- LiY(CO3)2 (space group I-42d): r2SCAN meta-GGA mass per unit volume 3.47 g/cc, energy above the convex hull of competing phases 7 meV atom⁻¹, cohesive energy (E_coh) 6.10 eV per atom
- Hf4InS8 (space group R-3m, no. 166): r2SCAN+rVV10 lowest antisite pair formation energy 2.96 eV
- TlHo3Te2 (space group Immm), (010) surface: r2SCAN+rVV10 work function 3.56 eV
- AgNb8Mo3O30(O2) (space group P1), (100) surface: r2SCAN meta-GGA (remark: may be polar) γ_surf 0.80 J m-2
- Sc3SiN2 (space group P63/mmc, no. 194): r2SCAN+rVV10 elastic shear modulus 116 GPa, Young modulus 279 GPa
- In2AgSbTe2 (space group I-4m2, no. 119): r2SCAN meta-GGA formation energy from the elements -0.32 eV per atom
- Cu4ZrTe4 (space group I-42m): r2SCAN meta-GGA mass per unit volume 6.36 g/cc, energy above the convex hull of competing phases 43 meV atom⁻¹, cohesive energy (E_coh) 3.76 eV per atom
- Ti3NiBi2Pb2O12 (space group P1, no. 1): r2SCAN+U+rVV10 formation energy from the elements -2.24 eV per atom